Computed values

crystal & space group & case & functional & remark & result \\
\hline
GeSe & - & sheet & DFT (PBE) & - & electron affinity 3.4 eV \\
selenium & P3₁21 & - & DFT-LDA & - & electron effective mass 0.09 m_e \\
V3PtZn8 & P4/mmm & - & r2SCAN meta-GGA & not the ground state; doubtful: it includes the strain energy of another functional's geometry & formation energy -0.2 eV/atom \\
Mo₃S₅Te & - & sheet & GFN1-xTB (tight binding) & - & hole mass (harmonic mean over directions) 1.531 m_e \\
Te₂MoO₉ & Cmmm & - & TPSS & - & electron effective mass 0.36 m_e \\
Zn5Se4Te & I-4m2 & - & DFT (PBEsol) & - & calculated smallest direct gap 0.988 eV \\
Sc₃InGa₂N₆ & P3m1 & -3.6% biaxial strain in the (0001) plane & r²SCANh & - & calculated smallest direct gap 2.365 eV \\
ZrVN2 & P3m1 & on the lattice of NbVN2 & DFT (PBE) & - & lowest optical phonon at the zone centre (negative if imaginary) 104.3 cm⁻¹ \\